Within r2SCAN+rVV10, Si(OEt)4 adsorbed on hydroxylated monoclinic HfO2(-111), with 2.3 terminal OH, 2.3 bridging OH and 2.3 H2O per nm² (coverage 0.76 per nm², intact) is found to have a min. d(O–Hf), adsorbate O to surface Hf of 2.56 Å, a minimum H-bond length, surface O-H···O (H···acceptor distance) of 1.63 Å, a largest Δd(C-O) on adsorption of 0.057 Å, a largest Δd(Si-O) on adsorption of 0.036 Å and a largest Δd(C-H) on adsorption of -0.010 Å.